Calculated properties

formula & symmetry & system & theory & remark & result & measured \\
\hline
BPSe4 & I-4 & (100) surface, 5.6 Å film & TM & - & electron affinity 4.1 eV & - \\
ordered Hf$_{0.5}$Zr$_{1.5}$TiN$_2$ & Cm & - & PBEsol & - & average volume per atom 13 Å³/atom & - \\
BaSr3Ni2Bi2O12 & P-4m2 & - & r2SCAN & - & formation enthalpy -1.9 eV per atom & - \\
AuPd & R$\bar{3}$m & Hg$_{\mathrm{Au}}$, 1 out of 16 & PET-OMat-S (machine-learned potential) & - & ΔE$_{sub}$ 0.0 eV & - \\
PdSi$_2$Y$_3$Zn$_3$ & P$\bar{6}$2m & - & PET-OMat-S (machine-learned potential) & without LO-TO splitting & maximum zone-center phonon frequency (no LO-TO splitting) 286 cm⁻¹ & - \\
ordered CdS$_{0.5}$Se$_{0.5}$ & Pmmn & (001)-oriented surface, film thickness 7.8 Å & r2SCAN & - & mean nearest-neighbour distance 2.625 angstrom; distance between the top and bottom atomic planes of the slab 6.117 angstrom; smallest interatomic separation 2.564 angstrom & - \\
BaCaZn & P4/mmm & - & WC & doubtful: it includes the strain energy of another functional's geometry & formation enthalpy -0.1 eV per atom & - \\
ordered La$_2$AsTe$_{0.5}$S$_{0.5}$ & Imma & - & r2SCAN & - & density of states within about 0.4 eV of the Fermi energy 0.418 states/eV per atom & - \\
IrMg$_6$ & Cmcm & - & HSE06 & - & density of states within about 0.4 eV of the Fermi energy 0.376 states/eV per atom & - \\
HNZr & F$\bar{4}$3m & (110)-oriented surface, film thickness 8.8 Å & LDA & - & electron affinity 3.4 eV & - \\
alpha-V2O5 & Pmmn & (100) surface, 7.1 Å film & r2SCAN & - & electron affinity 5.7 eV & V2O5 (Pmmn): electron affinity 6.46 eV \\
HfMg$_3$Ni$_4$ & P4/mmm & H$_{\mathrm{i}}^{0}$, pure-element reservoirs, 32-atom supercell & r2SCAN & doubtful & defect formation enthalpy ΔH$_f$ -0.3 eV & - \\
MgLaZn & P31m & Ni substituting for Zn (next to 6 La and 3 Mg), 1 in 9 & r2SCAN & - & density of states within about 0.4 eV of the Fermi energy 0.808 states/eV per atom & - \\
Rh$_3$Sn & I4/mmm & (100)-oriented surface, film thickness 4.0 Å & PBEsol & - & electron work function 4.8 eV & - \\
As$_2$Ga$_3$P & C222$_1$ & - & PET-MAD-S 1.6 (machine-learned potential) & - & average volume per atom 22 Å³/atom & - \\
Cu$_3$IrMg$_2$ & R$\bar{3}$m & B$_{\mathrm{i}}^{0}$, pure-element reservoirs, 24-atom supercell & r2SCAN & - & defect formation enthalpy ΔH$_f$ 0.9 eV & - \\